Calculated properties

Formula; Space group; Theory; Result
cerium oxychloride; No. 129; r2SCAN+U; "quadrupole coupling size (Cl) 1.42 MHz; highest NQR line (Cl) 0.746 MHz"
ordered Cs0.5Rb0.5HgCl3; No. 15; r2SCAN+rVV10; "quadrupole coupling size (Rb) 6.85 MHz; highest NQR line (Rb) 3.95 MHz"
Sr2IrN2; I4/mmm; DFT (r2SCAN); "quadrupole coupling size (N) 2.98 MHz; highest NQR line (N) 2.23 MHz"
Sr2ZnF6; No. 64; DFT (r2SCAN); "quadrupole coupling size (Zn) 19.1 MHz; highest NQR line (Zn) 5.45 MHz"